Calculated properties

Q: What does B2GP-PLYP-D3(BJ)//ωB97X-D3(BJ) give for the gas-phase dissociative ionization e⁻ + MeNHNH2 → CH3NHNH⁺ + H + 2 e⁻ (parent molecule: methylhydrazine) (remark: this method's mean absolute error is over its lab check's limit)?
A: The thermochemical threshold energy at 0 K is 10.31 eV.

Q: What does r²SCAN give for the Al vacancy in CuAl (No. 12) (2d Wyckoff site of Al, cell setting with β = 125°)?
A: The relaxation volume (240-site supercell) is -6.5 Å³ and the distance from the vacant site to the nearest Cu atom is 2.29 Å.

Q: What does B2GP-PLYP-D3(BJ)//ωB97X-D3(BJ) give for gaseous CoI⁻ (quartet, anion of: cobalt monoiodide) (remark: the doublet is spin-contaminated, so the true gap may differ much; a ground state's spin is unsure)?
A: The electronic energy of the doublet relative to the quartet is -0.13 eV.

Q: What does r2SCAN+rVV10 give for (0001)-oriented wurtzite-type Al0.86Sc0.14N between Ru(0001) electrodes at zero bias (abrupt-interface single-domain model, film of 8 cation layers, zigzag-chain ordering of the minority cation, hcp Ru coherently strained to the film) (remark: not checked against measurements)?
A: The out-of-plane polarization in the film's middle as a share of the bulk's is 101 %.

Q: What does HSE06 on r2SCAN+rVV10 geometries give for wurtzite AlN co-doped with Mg (16.7% of cation sites) and Ta (8.33% of cation sites) ((0001) growth plane, +2% biaxial strain, disorder represented by a single quasi-random Al36Mg8Ta4N48 supercell) (remark: this method missed its lab check)?
A: The theoretical band gap (counting any defect levels) is 3.33 eV.

Task: estimate the r2SCAN-D4/SMD//B3LYP-D4 with no outer waters result for the aqueous conversion of [Mn(HO2)2(H2O2)(OH)(H2O)2] (octahedral, quintet, ligand bound by 2 O and 1 OH, protonated at O ×3 and coordinated O) to [Mn(HO2)3(H2O)2] (square pyramidal, quintet, ligand bound by 3 O, protonated at O ×3) (balanced by liquid water; ligand, in any protonation state: peroxide) (remark: not checked against measurements).
Answer: standard Gibbs energy change at 25 °C -11.5 kJ/mol

Task: estimate the r2SCAN-D4/SMD//B3LYP-D4 with 12 explicit outer waters result for the aqueous equilibrium [Zn(H2O)6]²⁺ + C2H3N3 ⇌ [Zn(C2H3N3)(H2O)5]²⁺ + H2O (ligand, in any protonation state: 1,2,3-triazole) (remark: the same calculation in ωB97M-V/SMD missed its lab check; the method's mean absolute error on like measurements is 1.9 log units).
Answer: log10 of the binding constant at 25 °C 1.7

Task: estimate the r2SCAN+rVV10 result for h-BN-like GaN with 8.33% Yb substitution on the cation sublattice, layers constrained to be planar (unstressed, disorder represented by a single Ga44Yb4N48 quasirandom cell) (remark: not checked against measurements).
Answer: lattice constant a 3.357 Å and lattice constant c 4.691 Å

Task: estimate the HSE06 on r2SCAN geometries result for an O atom (bonded to 1 In and 2 Ga; 3.92 Å from the defect) at interstitial H (charge +1; as a hydroxyl; nearest metals Ga at 2.4 Å, Ga at 2.5 Å, Zn at 2.9 Å, Zn at 3.1 Å and Ga at 3.2 Å) in InGaZnO4 (amorphous, low density, 5.24 g/cm³) (remark: such values missed their lab check; a learned potential made the glass).
Answer: quadrupole coupling C_Q of ¹⁷O 5.07 MHz

Task: estimate the dielectric-dependent range-separated hybrid r2SCAN result for O2 at the Se site of a free-standing CdI2-type (1T) HfSe2 monolayer (remark: a charge is only barely stable).
Answer: highest stable charge 2 e and lowest stable charge -2 e

Task: estimate the r²SCAN result for the C54 TiSi2(001) / about 10 Å of melt-quenched TaN / C54 TiSi2(001) junction (the lowest in energy of 3 small samples, listed from the bottom up, close-packed rows parallel, with a the shortest axis and c the longest) (remark: a learned potential made the glass).
Answer: net Bader charge per area of the lower TiSi2 -0.6 e/nm², net Bader charge per area of the TaN 1.7 e/nm² and net Bader charge per area of the upper TiSi2 -1.1 e/nm²

Q: What does r²SCAN give for an In atom (bonded to 5 O; to 6 O without the defect; 2.06 Å from the defect) at an O vacancy (charge 0; the missing O was bonded to 2 In and 2 Zn; nearest metals In at 2.1 Å, Zn at 2.1 Å, Zn at 2.6 Å, In at 3.2 Å and In at 3.5 Å) in amorphous mixed oxide of indium, gallium and zinc in the atomic proportions 4:2:3 (remark: not checked against measurements; a learned potential made the glass; it may ionize in a larger cell; includes a lasting rearrangement of the glass; with the core hole its sign may differ)?
A: The initial-state In 1s binding-energy shift (relative to its element's mean in the defect-free film) is 0.26 eV and the initial-state In 1s binding-energy shift (relative to the same atom without the defect) is 0.16 eV.

Q: What does transition-state theory on optB88-vdW//r2SCAN+rVV10 give for the reaction O-[C4H12NSi]* + MoCl5 → O-MoCl4* + [C4H12NSi]Cl* at a full inhibitor layer of bis(dimethylamino)dimethylsilane (bound by SiMe2(NMe2)2 + H* → SiC4H12N* + C2H7N; 2.0 per nm²), less one molecule per cell, on a-TiO2 with a surface OH coverage of 4.1 per nm² (10 Pa gas pressure, 1.46 nm² cell) (remark: not checked against measurements; an unconfirmed saddle; one patch of a glass that a learned potential made; the product can fall back, so it assumes a further step that takes 1 s; with estimated vibrations)?
A: The log10 of the net rate per site in s⁻¹, ignoring competing reactions (250 °C) is -6.8, the log10 of the net rate per site in s⁻¹, ignoring competing reactions (400 °C) is -7.4 and the log10 of the net rate per site in s⁻¹, ignoring competing reactions (550 °C) is -8.6.

Q: What does optB88-vdW//rev-vdW-DF2 give for SiF4(ads) → SiF3(ads) + F(ads) on Ir(211) at a Si precoverage of 16.4 nm⁻² (slab area 1.09 × 10⁻¹⁴ cm² per cell) (remark: the same calculation in rev-vdW-DF2 missed its lab check on clean surfaces' barriers; the layer is metastable)?
A: The energy of the transition state relative to the gas-phase reactant is 0.41 eV and the energy of the transition state less that on the clean surface, both relative to the gas is -0.01 eV.

Q: What does rev-vdW-DF2//r2SCAN+rVV10 give for the reaction Mo(MeCp)(CO)2(NO) → Mo(MeCp)(CO)(NO)* + CO* (Mo(MeCp)(CO)2(NO) = dicarbonyl(methylcyclopentadienyl)(nitrosyl)molybdenum) on bare Pt(111) (1.07 nm² cell) (remark: not checked against measurements; its electronic state is in doubt)?
A: The reaction energy (from the separated reactants to the adsorbed products, with the surface annealed) is -3.72 eV.

Q: What does r²SCAN give for an O atom (bonded to 4 In; 3.47 Å from the defect) at an O vacancy (charge 0; the missing O was bonded to 3 In; nearest metals In at 1.8 Å, In at 1.9 Å, In at 2.7 Å, Zn at 3.0 Å and Zn at 3.3 Å) in amorphous oxide of In and Zn in the atomic ratio 1:1 (remark: not checked against measurements; a learned potential made the glass; with the core hole its sign may differ)?
A: The initial-state O 1s binding-energy shift (relative to its element's mean in the defect-free film) is 0.74 eV and the initial-state O 1s binding-energy shift (relative to the same atom without the defect) is 0.10 eV.

Q: What does r2SCAN (VASP) give for Ge_Au at the ISF on the (111) plane in Au (No. 225) (remark: this method missed its lab check)?
A: The change in the fault energy per 1% of sites (estimated for a dilute random solution) is -3.3 mJ/m².

Q: What does B3LYP-D4/C-PCM with no outer waters give for [Cu(C10H12N2O8)(H2O)]³⁻(aq) (distorted trigonal bipyramidal, singlet, ligand bound by 2 amine N and 2 carboxyl O; ligand, in any protonation state: ethylenediaminetetraacetate)?
A: The O-H bond length of the most positive H is 0.993 Å, the zero-point energy is 681.2 kJ/mol and the coordination number of Cu is 5.

Task: estimate the HSE result for the O-site N dopant in a-Ga2O3 (at an O site with original Ga–O bond lengths of 1.90, 1.90 and 1.98 Å) (remark: a learned potential made the glass; not checked against measurements, and a related check on crystals missed; a single hole may be bound too weakly; one site in one model).
Answer: transition level below conduction band (+1/0) 2.27 eV, transition level below conduction band (0/-1) 1.66 eV, transition level above valence band (+1/0) 1.40 eV and transition level above valence band (0/-1) 2.02 eV

Task: estimate the DFT-LDA result for an antiparallel bilayer of PtS2 in AbC AcB stacking (at -4% biaxial strain, sites lettered from the bottom, anions in capitals) (remark: not checked against measurements).
Answer: interlayer spacing between the facing atomic planes 2.763 Å, electrostatic potential step (vacuum above minus below) 128.1 mV, interlayer shear mode of rigid layers 21.1 cm-1, interlayer breathing mode of rigid layers 29.0 cm-1 and mean electrostatic potential at the upper layer's atoms minus the lower's 117.5 mV

Task: estimate the HSE result for CaNiIn4 (Cmcm) (r2SCAN structure, axes a < c < b).
Answer: mean Fermi velocity 10.0 ×10⁵ m/s

Task: estimate the r²SCAN result for the γ-line for a rigid shift of 1/2[1-10] on the (111) plane of BAs (No. 216) (shuffle plane, 3% compression along the slip-plane normal, work done against that constant stress included) (remark: not checked against measurements).
Answer: unstable stacking fault energy (also relaxed sideways) 3182 mJ/m² and fraction of the slip at the energy's maximum (also relaxed sideways) 0.5

Q: What does PBE0-D3(BJ)//ωB97X-D3(BJ) give for the reaction of MoO2Cl2 with CH3OH to form MoO2(CH3O)Cl and HCl in the gas phase (remark: the same calculation in ωB97M-V missed its lab check on transition metals' reaction enthalpies)?
A: The reaction enthalpy at 298 K is 6.3 kJ/mol.

Task: estimate the LAK on r2SCAN geometries result for an O atom (bonded to 1 In, 1 Ga and 2 Zn; 3.69 Å from the defect) at an O vacancy holding one H (charge -1; as H on metal; the missing O was bonded to 1 In, 1 Ga and 2 Zn; nearest metals Ga at 1.5 Å, Zn at 1.9 Å, Zn at 2.6 Å, In at 2.7 Å and Ga at 3.6 Å) in amorphous mixed oxide of indium, gallium and zinc in the atomic proportions 1:3:2 (remark: such values missed their lab check; a learned potential made the glass; it may ionize in a larger cell; metals trap two of the electrons, and in HSE06 such forms are almost never as stable as charge +1; the sign means little, as η is near 1).
Answer: quadrupole coupling C_Q of ¹⁷O 2.95 MHz

Q: What does r²SCAN give for N on O's site in α-Al2O3 (R-3c) (charge 0, C2 symmetry, atom: the defect's N, with 4 Al as neighbours)?
A: The single-atom (Einstein) wavenumber (stiffest axis, with all other atoms held) is 700 cm-1, the single-atom (Einstein) wavenumber (middle axis, with all other atoms held) is 607 cm-1 and the single-atom (Einstein) wavenumber (softest axis, with all other atoms held) is 455 cm-1.

Q: What does r2SCAN+rVV10 give for Ga-doped zinc-blende AlN (16.7% of cations replaced) (unstressed, disorder represented by a single Al40Ga8N48 quasirandom cell)?
A: The mean Bader charge of Al is 2.49 e, the mean Bader charge of Ga is 1.63 e and the mean Bader charge of N is -2.35 e.

Q: What does r2SCAN + T-matrix and Boltzmann transport give for H in an interstitial position in beta-Si3N4 (q = -1, w/o free-carrier scattering, directional avg.) (remark: this method missed its lab check on dopants that give free carriers; the defect's scattering is probably a little low; this method makes the pure crystal's conductivity far too high; a defect's relative effect may be much too large)?
A: The threshold defect concentration (lowering the lattice thermal conductivity at 300 K by 10%) is 2e+19 cm⁻³ and the threshold defect concentration (lowering the lattice thermal conductivity at 300 K by 50%) is 3e+20 cm⁻³.

Q: What does harmonic transition-state theory on rev-vdW-DF2 give for cyclo[C(CH2CH3)(SiH3)CHCHCHCH]* → cyclo[C(CH2CH3)(SiH2)CHCHCHCH]* + H* on Ru/Si-terminated CsCl-type RuSi(110) (remark: this method missed its lab check on barriers; it probably has a faster way to split)?
A: The log10 of the forward rate constant in s⁻¹ (200 °C) is 10.9, the log10 of the forward rate constant in s⁻¹ (300 °C) is 11.4, the log10 of the forward rate constant in s⁻¹ (400 °C) is 11.7, the log10 of the backward rate constant in s⁻¹ (300 °C, per site at unit coverages) is 10.5 and the log10 of the reaction probability per collision from the gas (300 °C) is 0.0.

Task: estimate the PBE0-D3(BJ)//ωB97X-D3(BJ) result for the gas-phase DEA reaction TeO2Br2 + e⁻ → TeO2Br + Br⁻ (remark: not checked against measurements).
Answer: thermochemical threshold energy at 0 K -1.57 eV

Task: estimate the GGA-PBEsol result for a 6-atom Ag cluster on bare TiN(100) (lowest form found, unreacted with the surface) (remark: the same calculation in r2SCAN+rVV10 missed its lab check; a larger cell may hold a lower, longer shape).
Answer: binding energy per atom against isolated adatoms (positive if bound) 0.70 eV, energy to detach one atom as an isolated adatom 1.01 eV, energy per atom relative to the bulk metal 0.92 eV, binding energy per atom against free atoms (positive if bound) 2.17 eV, energy to split into adsorbed clusters of 4 and 2 atoms 1.45 eV and energy to split into adsorbed clusters of 3 and 3 atoms 1.59 eV

Task: estimate the r2SCAN+rVV10//rev-vdW-DF2 result for MoCl4* + H* -> MoCl3* + HCl* on Mo (110) (remark: this method puts whole depositions too far uphill).
Answer: reaction energy (each species adsorbed separately) 2.93 eV

Task: estimate the RPBE//rev-vdW-DF2 result for the surface dissociation step PF3* + * → PF2* + F* on Al/Ir-terminated IrAl(110) (remark: not checked against measurements).
Answer: reaction energy (each species adsorbed separately) -0.12 eV